PBEsol+DMFT gives Zr2RuGe2 (P4/mbm) a largest screened d-shell local moment in the paramagnetic phase of 0.054 Bohr magnetons, a max. d-shell μ_inst of 1.490 Bohr magnetons and a quasiparticle mass renormalization of 1.052. PBEsol+DMFT predicts that Co3Ni4 (R3) has a largest screened d-shell local moment in the paramagnetic phase of 0.985 Bohr magnetons, a max. d-shell μ_inst of 1.664 Bohr magnetons and a quasiparticle mass renormalization of 2.385.